Computed values

formula	system	functional	remark	intrinsic-atomic-orbital (IAO) charge of O (ground state) [e]
Si0.75Ge0.25(001)/SiO2 heterostructure with the Si0.75Ge0.25 epitaxially strained to Si	O atom (bonded to 2 Si at 1.62 to 1.63 Å with an angle of 145°; 2.6 Å from the defect's centre; 1.5 Å into the amorphous SiO2 from the interface) at an O vacancy with added F (charge +1; 1.8 Å into the amorphous SiO2 from the interface) in a stack	HSE06 hybrid DFT	one small model of the interface; the alloy is an ordered stand-in	-0.89
HfO2 on Si(001)	O atom (bonded to 2 Si at 1.59 to 1.67 Å with an angle of 144°; 1.6 Å from the defect's centre; 0.2 Å into the Si from the interface) at a Si dangling bond (backed by two Si and one O) (charge +1; 1.1 Å into the Si from the interface) in a stack	HSE06 hybrid DFT	one small model of the interface	-0.87